Simulation summary

Cu2 Se3 Si1 in No. 44 / r²SCAN+rVV10 / bulk modulus 76 GPa
monoclinic Sr2CaWO6, (010)-oriented surface / r²SCAN (remark: perhaps lowered by a distortion) / surface energy 1.1 J/m2
Ag1 Y2 in No. 139, (110)-oriented surface / r²SCAN (remark: on (110), next to Y) / barrier to splitting gaseous CH4 in r2SCAN 0.641 eV / barrier to splitting adsorbed CH4 in r2SCAN 0.70 eV / transition-state energy for splitting CH4 in r2SCAN 0.64 eV / energy of CH4's fragments side by side in r2SCAN -0.93 eV
O16 Pb1 S16 Zn31 in No. 5 / r²SCANh / calculated band gap with spin-orbit coupling 1.96 eV / density 5.05 g/cm³ / energy above competing phases 87 meV/atom
Mg3 Ni1 O4 in No. 221, gap: HSE06, wavelength: 589, thickness: 500 / r²SCAN+U with independent particles and HSE06's gap, at long wavelengths / long-wave refractive index by independent particles 1.82 / long-wave birefringence by independent particles 0.000
Co1 Ir5 in No. 65 / r²SCAN / bulk modulus 336 GPa
M'-TmTaO4 / the study of doping limits (r²SCAN, against HSE06's band edges) / n-type doping limit below the conduction-band bottom 0.49 eV / p-type doping limit above the valence-band top 1.16 eV
Mg8 Sb15 Sn8 Te1 in No. 5 / HSEsol / net magnetic moment 0.0 μB/atom
Hf6Zr30C36N in Pm, no spin / r²SCAN / density 7.50 g/cm³ / cohesive energy 7.66 eV/atom / states at Fermi level 0.167 per eV per atom
Ni1 Pr1 in No. 63 / r²SCAN / density 7.44 g/cm³ / energy above competing phases -12 meV/atom / states at Fermi level 0.78 per eV per atom
CaPd2Cu3 in P6/mmm, (11-21) surface / RPBE / adsorption energy of whole CO2 in RPBE -0.18 eV
O8 Sr1 Te3 in No. 84 / HSE06+D3 / formation energy -1.5 eV/atom
Ga1 N2 V4 in No. 63 / r²SCAN / formation energy -0.9 eV/atom
Mg1 Zn1 in No. 51, (111)-oriented surface / r²SCAN / work function 3.9 eV
As1 Te2 Th2 in No. 164 / r²SCAN+rVV10 / shear modulus 16 GPa / Young's modulus 41 GPa
Li1 O2 Tl3 in No. 12 / vdW-DF-cx / formation energy -0.9 eV/atom
alpha-ThC2 in No. 15 / r²SCAN (remark: metallic, and in good metals electrons carry most of the heat) / electronic thermal conductivity by Wiedemann Franz at 300 K 67.00 W/(m K) / Debye mean of the sound speeds 2.59 km/s / highest sound speed in any direction 5.61 km/s / lowest sound speed in any direction 1.55 km/s / acoustic impedance of a polycrystal 41.8 MRayl / least lattice thermal conductivity at 300 K by Cahill's model 0.77 W/(m K)
As1 Te3 Th3 in No. 11 / r²SCAN+rVV10 / bulk modulus 55 GPa
Mn3Fe in P1, (100) surface / r²SCAN / surface energy 1.9 J/m2
La1 O4 Pd3 in No. 223, (110)-oriented surface / r²SCAN / surface energy 1.4 J/m2
Ca2ZrO4 in P4122 / HSE / formation energy -3.3 eV/atom
Bi1 Sc3 Te2 in No. 71, (010)-oriented surface / r²SCAN+rVV10 / surface energy 0.6 J/m2
HfZrCoAs in P21/m / r²SCAN / bulk modulus 144 GPa
Hf1 Tc1 V1 in No. 74, (010)-oriented surface / r²SCAN / surface energy 3.0 J/m2